Simulation summary

orthorhombic VW(011) surface (Cmmm)
functional: r²SCAN
surface energy: 3.39 J/m2

triclinic HgOS (P1)
functional: r²SCAN+rVV10
shear modulus: 10 GPa
Young's modulus: 27 GPa

rhombohedral scandium chromite(11-23) surface (R3c)
functional: r²SCAN
remark: may be polar
surface energy: 1.88 J/m2

monoclinic WMo35N19 (Cm)
functional: r²SCAN
formation energy: -0.35 eV/atom

cubic Dy5Zr3Ir2Al2 (F-43m)
functional: r²SCAN
mean energy of a set of vacancies: 1.88 eV

alpha-magnesium pyrovanadate (P2_1/c)
functional: HSE
computed band gap: 4.91 eV

α′-P4Se3 (Pnma), (110) surface
functional: r²SCAN+rVV10
surface energy: 0.16 J/m2

monoclinic ordered Mg0.25Zn0.75O (Cm)
functional: py-sc-fermi, on r²SCAN's energies with HSE06's band edges
Fermi level at 700 K, above the valence-band top: 1.22 eV
log10 of the free holes per cm³ at 700 K: 11.9